Within r2SCAN on HSE06 geometries, N on O's site next to a vacancy of Zn in wurtzite ZnO [P63mc] (charge -2, spin 1/2, about Cs symmetry, nucleus: Zn with 1 N at 1.91 Å and 3 O at 1.96 to 2.03 Å, 1.91 Å from the atom with the most spin) (remark: the isotropic part lacks core polarization) is found to have a ⁶⁷Zn Fermi contact parameter a of -34.9 MHz and a b(⁶⁷Zn) (hyperfine convention A∥ = a + 2b) of 3.24 MHz.
Si replacing Ga paired with a vacancy on the Ga sublattice in indium gallium zinc oxide (InGaZnO₄) [P2/m, No. 10] (Ga and Zn ordered in rows, charge -1, spin 1/2, about C1 symmetry, nucleus: Zn with 4 O at 1.97 to 2.00 Å, 2.0 Å from the atom with the most spin) was studied in DD-PBE0 on HSE06 geometries (remark: this charge is never the stable one; the isotropic part lacks core polarization), where its ⁶⁷Zn Fermi contact parameter a equals -15.6 MHz and its b(⁶⁷Zn) (hyperfine convention A∥ = a + 2b) equals -1.23 MHz.